| compound | space group | case | method | result |
|---|---|---|---|---|
| VMnGaC | P-3m1 | - | DFT-LDA | ΔHf -0.38 eV atom⁻¹ |
| Ru4NiAl5 | C2/m | same cell size and shape as Ru4NiSi5 | r²SCAN | elastic-constant Debye temperature TD 610.0 K |
| FeAu2In2 | P-3m1 | - | r²SCAN | volume per atom 20.2 A^3/atom |
| Rh2Al3 | Fddd | - | PET-OMAD-S (machine-learned potential) | total energy with respect to the I4/mmm structure 53.01 meV per atom |